DFT results

DFT (r2SCAN) gives Ta (Im-3m) (under a constant hydrostatic pressure of 4 GPa, in tension along [111], other stresses relaxed, stress and strain counted from the hydrostatic state) (remark: the structure may change to another form before the highest stress; past the first instability in r2SCAN) a volume change at 22.5% tensile strain of 7.7 %, a volume change at 25% tensile strain of 8.8 %, a volume change at 27.5% tensile strain of 10.0 %, a volume change at 30% tensile strain of 11.2 %, a volume change at 32.5% tensile strain of 12.2 % and a volume change at 35% tensile strain of 13.2 %.